- Y3ScO6 [R-3], As atom occupying a Sc lattice site (site 1 of 2), substitution level 1/4: DFT-LDA (remark: doubtful: it includes the strain energy of another functional's geometry) substitution energy E_sub 7.50 eV